DFT results

CeCo2P4 (I4/mmm) by r²SCAN -> formation energy -0.76 eV/atom
maricite NaMnPO4 (Pnma) by r²SCAN -> formation energy -2.38 eV/atom
Y2NiSi3 (C2221) by r²SCAN -> formation energy -0.89 eV/atom
CaBi3 intermetallic (Pm-3m, cubic) by r²SCAN -> formation energy -0.40 eV/atom
molybdenum(IV) sulfide (C2/m, monoclinic) by PBE -> formation energy -0.71 eV/atom [measured: MoS2 (P63/mmc): formation enthalpy = -276 kJ/mol]
V2O(PO4) (I41/amd, tetragonal) by r2SCAN+rVV10 -> formation energy -2.58 eV/atom
La2Rh3Ge5 (lanthanum rhodium germanide) (Ibam, orthorhombic) by r²SCAN -> formation energy -0.89 eV/atom
Li4Ag2In (P2/m) by r2SCAN+rVV10 -> formation energy -0.19 eV/atom
CsVOF3 (Pbam, orthorhombic) by r2SCAN+U -> formation energy -3.01 eV/atom
Cs2GaSbBr6 (Fm-3m, cubic) by rev-vdW-DF2 -> formation energy -1.17 eV/atom
Mn3O2F2 (I41md) by r2SCAN+U -> formation energy -2.33 eV/atom
In2HfCl6 (Fm-3m) by r2SCAN+rVV10 -> formation energy -1.71 eV/atom
Hf2AsTe (R3m, rhombohedral) by r²SCAN -> formation energy -0.84 eV/atom
Ba2TaBN4 (I-4, tetragonal) by r²SCAN -> formation energy -1.04 eV/atom
potassium yttrium tetrafluoride (P4/mmm, tetragonal), spin polarization neglected by PBE -> formation energy -3.69 eV/atom
Hf2Ru2Rh4B (hafnium ruthenium rhodium boride) (I4/mmm, tetragonal) by r²SCAN -> formation energy -0.76 eV/atom